DFT results

Task: estimate the HSE06 ΔSCF on r2SCAN+rVV10 geometries result for a surface Si atom (bonded to 3 Si, and to Zr of the adsorbate; 0.1 Å below the adsorbate-free surface's top heavy atom; one of 2 alike) beside intact adsorbed Zr(NMe2)4 on clean Si(100)-p(2×2) surface with asymmetric dimers (surface concentration Γ = 0.85 nm⁻²) (remark: its lab check passed, but had no case like this).
Answer: Si 2p3/2 core-level binding energy (CLBE, from the surface's pre-adsorption vacuum level, aligned to one measured peak) 103.77 eV and silicon 2p3/2 core-electron binding energy shift (ΔCEBE) from the same level in the substrate -0.52 eV